[DFT-r2SCAN] InGaZnO4 (amorphous, low density, 5.24 g/cm³), O atom (bonded to 1 In and 2 Ga; 2.83 Å from the defect) at an O vacancy holding two H (charge 0; as two H on metals; the missing O was bonded to 2 Ga and 1 Zn; nearest metals Zn at 1.7 Å, Ga at 2.0 Å, Ga at 2.7 Å, Zn at 2.8 Å and Zn at 3.5 Å) (remark: such values missed their lab check; a learned potential made the glass; includes a lasting rearrangement of the glass): ¹⁷O quadrupolar coupling constant C_Q = 4.91 MHz, quadrupole asymmetry parameter η = 0.36